Computed values

formula & symmetry & case & theory & remark & net μ$_{spin}$ per cell [μ_B] & maximum site-projected spin moment [μ_B] \\
\hline
V$_{3}$Ba$_{2}$O$_{9}$ & P2$_{1}$ & Nb substitutional on vanadium (Nb$_\text{V}$) (site 3 of 3), 1 of 6 replaced & r2SCAN & - & 2 & 1.536 \\
AlInCu$_{2}$Te$_{4}$ & I$\bar{4}$ & Ge substitutional on In (Ge$_\text{In}$), 1 of 5 replaced & r2SCAN & doubtful: the run may have ended in a false, metastable or unconverged electronic or spin state & 0.256 & 0.025 \\
VMgO$_{3}$ & Cmcm & Cl substitutional on O (Cl$_\text{O}$) (2-fold site), 1 of 18 replaced & r2SCAN+D3(BJ)-ATM & - & 7 & 1.559 \\
CoSrO$_{6}$At & P312 & neutral O interstitial (O$_\text{i}$), periodic cell with 27 atoms & PBEsol & - & 2.065 & 0.722 \\
c-BP & - & Fe substitutional on B (Fe$_\text{B}$), 1 of 27 replaced & DD-RSH-CAM & - & 1 & 2.022 \\
SnHf$_{2}$S$_{2}$Se$_{4}$ & P3m1 & P substitutional on Se (P$_\text{Se}$) (site 2 of 4), 1 of 16 replaced & PBEsol & doubtful & 0.401 & 0.106 \\
PbFCl-type ZrOS & - & neutral vacant Zr site (Va$_\text{Zr}$), periodic cell with 24 atoms & MS-B86bl & doubtful: the moment doesn't fit the electron count, so bands are partly filled on this k-mesh & 0.855 & 0.066 \\
Nb$_{2}$SrBa$_{3}$O$_{9}$ & P$\bar{3}$m1 & Lu substitutional on Ba (Lu$_\text{Ba}$) (12-fold site), 1 of 9 replaced & WC & doubtful: the run may have ended in a false, metastable or unconverged electronic or spin state & 0.001 & 0.000 \\